Calculated properties

Compound & Case & Method & Remark & Removal energy at the easiest site found, with any ligands taken from the surface [eV] \\
\hline
OH/H$_2$O-terminated GaN(0001) (3:1, one ligand on every top Ga) after HCl adsorption at 5.7 nm⁻² & removal of one surface atom as GaCl3(g), 1.05 nm² surface cell & HSE06//r2SCAN+rVV10 & not checked against measurements; a rebuilt layer, which a real surface needn't reach; an upper bound; the polar slab has an unscreened field; the starting surface has a lower form & 2.77 \\
AlN(0001) with three F for every four top Al atoms, after adsorption of 6.0 HF per nm² & removal of one surface atom as NH3(g), 1.00 nm² surface cell & HSE06//r2SCAN+rVV10 & not checked against measurements; a rebuilt layer, which a real surface needn't reach; an upper bound; the polar slab has an unscreened field & 2.02 \\
fluorinated MgO(111) with 13.1 bridging fluorine atoms per nm², after uptake of 2.2 HF per nm² & removal of one surface atom as MgF2(g), 0.92 nm² surface cell & rev-vdW-DF2//r2SCAN+rVV10 & not checked against measurements; an upper bound & 4.37 \\
reconstructed hydroxylated hexagonal La$_2$O$_3$(0001) with OH groups after adsorption of 3.3 HF/nm² & removal of one surface atom as LaF3(g), 1.20 nm² surface cell & HSE06//r2SCAN+rVV10 & not checked against measurements; a rebuilt layer, which a real surface needn't reach; an upper bound & 4.64 \\